Simulation summary

| crystal | symmetry | case | method | remark | substitutional energy [eV] |
|---|---|---|---|---|---|
| HfTaGe | I4/mmm | germanium-site silicon (SiGe), 1 in 10 | r2SCAN meta-GGA | - | -0.2 |
| CdGePAs | C2 | germanium-site aluminum (AlGe), 1 in 10 | HSE06 hybrid DFT | doubtful | -0.2 |
| kotulskite (PdTe) | P63/mmc | palladium-site phosphorus (PPd), 1 in 16 | r2SCAN meta-GGA | - | 1.9 |
| Co2ZrSi2 | I4/mmm | cobalt-site beryllium (BeCo), 1 in 10 | r2SCAN meta-GGA | - | 0.9 |
| Ba2LaTaO6 | R-3 | Pb substituting for Ta, 1 in 4 | r2SCAN meta-GGA | - | 9.8 |
| TiFe3C | Pm-3m | titanium-site niobium (NbTi), 1 in 8 | PET-OMat-S (machine-learned potential) | - | 0.6 |
| chalcopyrite CdSnP2 | I-42d | tin-site molybdenum (MoSn), 1 in 8 | r2SCAN+D3(BJ)-ATM | - | 1.0 |
| WIrRh2 | Amm2 | Nb substituting for W (site 2 of 2), 1 in 8 | HSE06 hybrid DFT | - | -1.5 |